Compound & System & Functional & Remark & Result \\
\hline
amorphous SiO2 with 4.1 OH per nm² & triethylaluminium adsorbed on a full inhibitor layer of (dimethylamino)trimethylsilane (bound by SiMe3(NMe2) + H* → SiC3H9* + C2H7N; 2.8 per nm²), 1.45 nm² cell, gas at 10 Pa & transition-state theory on r2SCAN+rVV10 & not checked against measurements; one patch of a glass that a learned potential made; the slab has a lower form; with estimated vibrations & log10 of the fractional coverage of physisorbed or chemisorbed intact molecules in equilibrium with the gas at 250 °C, not counting reactions -7.5 \\
thermal ALD of Ru on the Ru(0001) surface from bis(cyclopentadienyl)ruthenium and CH$_3$CH(CH$_3$)OH & doses: 10 Pa for 2 s then 100 Pa for 10 s, with 5 s purges & a mean-field microkinetic model on r2SCAN+rVV10//rev-vdW-DF2 (worse than guessing on published processes) & this model missed its lab check; the model has no sink for the precursor's carbon, so any that stays limits growth; no growth of Ru, with solid C favoured; that may be false, as this functional puts deposition too far uphill & net Ru growth per cycle at 100 °C 0.00 atoms/nm²; net Ru growth per cycle at 200 °C 0.00 atoms/nm²; net Ru growth per cycle at 300 °C 0.00 atoms/nm²; net Ru growth per cycle at 400 °C 0.00 atoms/nm² \\
LiNbO3-type LiTaO$_3$ & Mo$_{Li}$ center & DFT-HSE06 & - & zero-phonon line (ZPL) for electron capture at q = +4 2.75 eV; lattice relaxation energy for electron capture by the +4 charge state 1.12 eV; mean phonon energy ħω for electron capture at q = +4 80 meV; lower bound on the HR factor for electron capture at charge +4 14.1; classical barrier for nonradiative electron capture in the +4 charge state 0.59 eV; free-to-bound emission peak (radiative electron capture, initial q = +4) 1.63 eV \\
face-centered cubic Au & diffusion of Au-site Ti via Au vacancies, path: the lowest for long-range travel & DFT-PBEsol & this method missed its lab check & energy barrier to migration with the cell volume changed hydrostatically by -1.5% 1.387 eV; energy barrier to migration with the cell volume changed hydrostatically by +1.5% 1.283 eV; migration energy at -2% biaxial strain in the (111) plane for the most favorable orientation 1.395 eV; migration energy at +2% biaxial strain in the (111) plane for the most favorable orientation 1.337 eV; diffusion barrier for the most favourable orientation under uniaxial [100] loading, strain -1% 1.313 eV; diffusion barrier for the most favourable orientation under uniaxial [100] loading, strain +1% 1.278 eV \\